{"compound": "V2SiMoC4", "space_group": "P3m1", "method": "HSE06", "density of states within about 0.2 eV of the Fermi energy [states/eV per atom]": 0.314}
{"compound": "RhAg4", "space_group": "I4/m", "system": "-1.2% uniaxial strain parallel to [001]", "method": "BLYP", "density of states within about 0.2 eV of the Fermi energy [states/eV per atom]": 0.503, "strain-induced change in total energy [meV per atom]": 0.295, "longitudinal stress in uniaxial tension (+) or compression (−) [GPa]": -0.446}
{"compound": "Hf2TiVN2", "space_group": "Pm", "method": "revTPSS", "density of states within about 0.2 eV of the Fermi energy [states/eV per atom]": 0.462}
{"compound": "Ti2SnN", "space_group": "R-3m", "system": "in the Ti2GeN lattice", "method": "MS-PBEl", "density of states within about 0.2 eV of the Fermi energy [states/eV per atom]": 0.676, "mean Fermi speed [10⁵ m/s]": 3.990}